an isolated pair of neutral B and Fe atoms, lowest electronic state found, relative to the separate atoms; scalar-relativistic PBE0 (remark: not checked against measurements); energy relative to the separated atoms at R = 0.1 Å 9348.7 eV; energy relative to the separated atoms at R = 0.125 Å 6532.8 eV; energy relative to the separated atoms at R = 0.15 Å 4779.1 eV; energy relative to the separated atoms at R = 0.2 Å 2757.1 eV; energy relative to the separated atoms at R = 0.25 Å 1698.5 eV; energy relative to the separated atoms at R = 0.3 Å 1105.9 eV
single Al atom on freestanding 1H-phase MoS2 monolayer with both S atoms removed from each of two neighbouring columns, adsorbed state, 77-atom supercell of the sheet; r2SCAN+rVV10; HOMO energy referenced to vacuum at the atom-bearing face -5.64 eV; bottom empty electronic level, measured from the vacuum level on the side where the atom sits -5.01 eV
bilayer model 2 of a-SiO2 on top of a-InGaZnO4, O atom (bonded to 2 Si at 1.61 to 1.62 Å with an angle of 122°; 5.9 Å into the amorphous SiO2 from the interface) in a stack; r2SCAN ΔSCF on HSE06 geometries (remark: atoms' shifts narrowly missed their lab check; one small model of the interface; includes this model's interface dipole); O 1s chemical shift from the average binding energy in the bulk-like region of the amorphous InGaZnO4 1.67 eV
Ru on free-standing pristine graphene under +6% biaxial strain (tensile), adsorbed state, 72-atom supercell of the sheet; r2SCAN+rVV10; work function on the side with the atom 4.30 eV
c-silicon, defect pair of substitutional C and substitutional Sb, charge 0, spin 1/2, about C3v symmetry, nucleus: Si with 4 Si at 2.36 Å, 8.08 Å from the atom with the most spin, mean of 3 alike; HSE06 hybrid DFT (remark: the isotropic part lacks core polarization); ²⁹Si A-tensor principal component of least magnitude -19.3 MHz; middle principal silicon-29 HFC value by magnitude -20.0 MHz; largest-magnitude principal component of A(²⁹Si) -23.2 MHz
Sc substituting for Hf at the 180° domain wall on (100) in ferroelectric orthorhombic (Pca2_1) Hf0.5Zr0.5O2, with the tetragonal pattern reversed and the polar layers in register, cations ordered in planes that alternate along c, charge -1, defect at (0, 0, 0) of the non-polar parent's cell, one defect per 51 Å² of wall; HSE06 on r2SCAN+rVV10 geometries (remark: not checked against measurements; uncorrected for its images' field, which can attract the wall); Eb to the domain wall (positive if attractive) 0.073 eV; magnitude of the energy change of the defect from one domain to the other 0.007 eV
rhombohedral-stacked MoSe2 bilayer in the AbA BcB configuration, compressed along the stacking direction at 4 GPa, stacking written bottom first, anions in caps; rev-vdW-DF2 with spin-orbit coupling (remark: not checked against measurements); VB1–VB2 splitting at K 114 meV; electrostatic potential offset Δφ of the upper layer relative to the lower (averaged over atomic positions) -92.5 mV
rhombohedral barium titanate, As substitutional on O; r2SCAN with HSE06 band edges (remark: the host's gap is unsure; this method missed its lab check); charge-state transition level (3+/0) referenced to the VBM 2.52 eV; charge-state transition level (3+/0) under the CBM 1.44 eV; acceptor ionization energy (0/-) 2.72 eV; charge-state transition level (0/-) under the CBM 1.24 eV
Si–O bond cleavage in Si(OSiH3)(OH)F-OSiH3 (a cluster model of SiO2) by HF in aqueous solution, 3 extra explicit H2O, [etchant] = 1 M, associative pathway; PBE0-D3(BJ)/SMD//B3LYP-D4 (remark: this method missed its lab check; the change with temperature is unreliable); log₁₀(k_TST/s⁻¹) per bond (80 °C, [etchant] = 1 M) 4.1
hydroxylated α-cristobalite SiO2(101) with 4.9 single silanols per nm², reaction O-Hf(C5H5)(NMe2)2* + H2S → O-Hf(C5H5)(NMe2)(SH)* + HNMe2 (co-reactant's ligand exchange; following O-H* + HfCp(NMe2)3 → O-Hf(C5H5)(NMe2)2* + HNMe2; the grafted Hf is bonded to one O of the surface), cell cross-section 1.63 nm² parallel to the surface; r2SCAN+rVV10; r(Hf-S), bond formed, in the product geometry 2.45 Å
originally adsorbate-free (101) facet of anatase TiO2 after an uptake of 3.4 HBr per nm², simulation cell with a 1.16 nm² cross-section parallel to the surface; r2SCAN+rVV10; HOMO level of the slab's upper half relative to vacuum -7.48 eV; vacuum-referenced CBM projected on the upper half of the slab -5.72 eV
gas-phase ion-pair formation e⁻ + TaMeCl2 → TaMeCl⁺ + Cl⁻ + e⁻; ωB97M-V//ωB97X-D3(BJ) (remark: not checked against measurements; a ground state's spin is unsure); thermochemical reaction threshold ΔE(0 K) 8.54 eV
protonolysis reaction WF6(g) + HI(g) → WF5I(g) + HF(g); PW6B95-D3(BJ)//ωB97X-D3(BJ) (remark: the same calculation in ωB97M-V missed its lab check on activation energies; part of the path wasn't followed, so the barrier may be higher); H(TS) − H(separated reactants) at 298 K on the singlet (S = 0) surface 118.3 kJ mol⁻¹
additional K atom in BPSG containing three B and two P atoms for every 14 Si atoms, net charge +1, mean of the cells; RPA on r2SCAN's orbitals (remark: not checked against measurements; the glass is a bond-switching model; from 1 of 2 cells); shift relative to r2SCAN in the migration barrier over 10 Å from the lowest site 0.02 eV
cyclo[C(CCH3)CHCHCHCH]* + * → cyclo[C(CCH3)CCHCHCH]* + H* on NiAl(110) (Al/Ni-terminated); r2SCAN+rVV10//rev-vdW-DF2 (remark: not checked against measurements); surface reaction energy ΔE, each adsorbate in its own cell -0.10 eV
a-In-Zn-O (cation ratio In:Zn = 1:1), O atom (neighbours Zn at 1.89 Å (which has 4 O), Zn at 1.98 Å (4 O), In at 2.04 Å (6 O), In at 2.15 Å (6 O)), quenched, defect-free, sample ID 4, 1 eV broadening applied, energy calibrant: measured ZnO peak; LAK with a full core hole on r2SCAN geometries (remark: not checked against measurements; a learned potential made the glass); O K-edge absorption cross section at the 1st of 2 peaks 0.94 Mb; O K-edge XAS peak cross-section (peak 2 of 2) 1.04 Mb
wurtzite GaN with 16.7% Mg and 16.7% Zr on the cation sublattice, unstressed, one Ga32Mg8Zr8N48 SQS, uniform polarity inversion across the flat-layer hexagonal state; HSE06 on r2SCAN+rVV10 geometries (remark: not checked against measurements); ΔEsw (switching barrier) 233.6 meV per formula unit
nickel disilicide (Fm-3m), randomly distributed Si vacancies, c = 12.1/100 per lattice site, or 18% relative to Si sites only; DFT (PBEsol) (remark: not fully relaxed); N(EF) 0.31 states/(eV atom)
amorphous WO3 with 4.1 OH/nm² (model of the native oxide on W), (dimethylamino)trimethylsilane adsorbed, cell footprint 1.46 nm²; HSE06-D3(BJ)//r2SCAN+rVV10 (remark: not checked against measurements; one patch of a glass that a learned potential made); ΔE_ads for the molecularly adsorbed state (negative = stable) -0.64 eV
bare Pt(111), reaction [C2H3O2]* + MoCl5 → Cl* + [C2H3O2]MoCl4* at a full inhibitor layer of acetic acid (bound by AcOH → C2H3O2* + ½ H2; 7.2 per nm²), less one molecule per cell,, 1.67 nm² cell, gas at 10 Pa; transition-state theory on r2SCAN+rVV10 (remark: not checked against measurements; a product has no bond to the surface, and might desorb; each molecule is taken to wait as the bound ion; with estimated vibrations); log10 kr (reverse reaction, kr in s⁻¹) at 400 °C 3.4
Ba5Ga5Pb (P-6m2), r²SCAN geometry; r2SCAN+SOC; specific Sharvin conductance, (0001) plane 0.158 ×10¹⁵ S/m²; specific Sharvin conductance, (10-10) plane 0.190 ×10¹⁵ S/m²; specific Sharvin conductance, (11-20) plane 0.201 ×10¹⁵ S/m²; specific Sharvin conductance, (10-11) plane 0.200 ×10¹⁵ S/m²
*Mo(NO) → *Mo + *NO on Mo(321); rev-vdW-DF2 (remark: this method puts whole depositions too far uphill; a ligand is bound by another atom than usual); surface reaction energy ΔE, each adsorbate in its own cell 0.23 eV
gas-phase dissociative ionization e⁻ + Sn(dmamp) → Sn⁺ + dmamp + 2 e⁻, dmamp: 1-dimethylamino-2-methyl-2-propoxo; B2GP-PLYP-D3(BJ)//ωB97X-D3(BJ) (remark: not checked against measurements); thermochemical reaction threshold ΔE(0 K) 11.03 eV
gas-phase negative ion formation via e⁻ + SiBrI3 → SiI3⁻ + Br; PBE0-D3(BJ)//ωB97X-D3(BJ) (remark: not checked against measurements); thermochemical reaction threshold ΔE(0 K) 0.38 eV
amorphous Si3N4 slab bearing 4.3 NH2 and 4.3 NH per square nanometer of surface, etch step (*N)3Si(NH2) + HF(g) → (*N)2SiF(NH2) + *NH (HF breaking the Si-N back bond, with a neighbouring group of the surface as the proton's relay), at the Si atom initially coordinated to four N atoms at 1.73, 1.73, 1.79 and 1.79 Å, breaking the 1.79 Å bond, 1.16 nm² supercell; HSE06-D3(BJ)//r2SCAN+rVV10 (remark: not checked against measurements; its edge-sharing tetrahedra may be unusually reactive; one patch of a glass that a learned potential made; one site of one small amorphous model; the surface is metastable, as it has a lower form); ΔE_rxn from isolated reactants to product -1.98 eV
pristine W(110), Mo(CO)6 adsorbed on a full inhibitor layer of methanesulfonic acid (bound by MeSO3H → CH3SO3* + ½ H2; 6.1 per nm²), less one molecule per cell,, cell footprint 1.48 nm²; r2SCAN+rVV10 (remark: not checked against measurements; the reference layer relaxed to a lower form); ΔE_ads for the molecularly adsorbed state (negative = stable) -0.41 eV
B-Ta2O5 (C2/c), interstitial N; r2SCAN meta-GGA (remark: this charge state isn't settled); nearest-neighbour N–O distance, charge state +3 1.26 Å; nearest-neighbour N–O distance, charge state -1 1.46 Å; nearest-neighbour N–Ta distance, charge state -3 2.11 Å
gaseous Si(OMe)2(OiPr)⁺, singlet, cation of: isopropoxodimethoxosilicon; ωB97X-D3(BJ); shortest Si–O bond length (central atom to ligand) 1.558 Å; longest Si–O distance from the central atom to a ligand 1.565 Å; minimum O-Si-O angle 118 °; largest O–Si–O bond angle 122 °
zinc-blende GeSi (F-43m), Zr on Ge's site, ordered model, neutral, Zr relaxed off the site, 1e20 defects/cm³; r2SCAN + T-matrix and Boltzmann transport (remark: this method missed its lab check; the real, disordered material conducts heat much less well); average phonon-defect scattering rate at 0.5 THz due to force-constant changes only 0.041 ns⁻¹; average phonon-defect scattering rate at 1 THz due to force-constant changes only 0.70 ns⁻¹; average phonon-defect scattering rate at 1.5 THz due to force-constant changes only 4.4 ns⁻¹; average phonon-defect scattering rate at 2 THz due to force-constant changes only 25 ns⁻¹; average phonon-defect scattering rate at 3 THz due to force-constant changes only 100 ns⁻¹; average phonon-defect scattering rate at 4 THz due to force-constant changes only 67 ns⁻¹
the reaction cyclo[CH(SiCl3)CHCHCHCH]* → cyclo[CH(SiCl2)CHCHCHCH]* + Cl* on Ni/Si-terminated NiSi(111); r2SCAN+rVV10//rev-vdW-DF2 (remark: the same calculation in rev-vdW-DF2 missed its lab check); activation barrier relative to the adsorbed reactant 1.29 eV; transition-state energy relative to the gas-phase reactant -0.98 eV
CH3C(CH2)CH2 on the Al-terminated (110) surface of Al3Ta; optB88-vdW//rev-vdW-DF2 (remark: the same calculation in rev-vdW-DF2 missed its lab check); E_form using CH4 gas and H2 gas as references 2.53 eV
the reaction SiH4* → SiH3* + H* on Si-terminated hexagonal MoSi2(10-11); r2SCAN+rVV10//rev-vdW-DF2 (remark: the same calculation in rev-vdW-DF2 missed its lab check; the saddle is mainly another motion than the bond's breaking); activation barrier relative to the adsorbed reactant 0.27 eV; transition-state energy relative to the gas-phase reactant 0.04 eV